Formula  Case  Functional  Remark  Lower estimate of log10 of the relative uptake rate, Ru(0001) vs. Ta2O5, at T = 150 °C  Upper bound of log_10(r_Ru(0001)/r_Ta2O5), r = uptake rate, at 150 °C
clean ruthenium (0001) versus OH-terminated amorphous Ta2O5 (4.7 OH/nm²)  initial uptake of bis(acetylacetonato)dicarbonylruthenium with no inhibitor, precursor at 10 Pa  transition-state theory on r2SCAN+rVV10 (no better than guessing on published processes)  this method missed its lab check on sticking probabilities; first steps on ideal surfaces, not a film's selectivity; one patch of a glass that a learned potential made; the limits are for a further step that takes 1 s or no time; the slab has a lower form; this approach missed its lab check on selectivity; uptake on Ru(0001) may be too high; uptake on Ta2O5 may be too low  0.0  5.0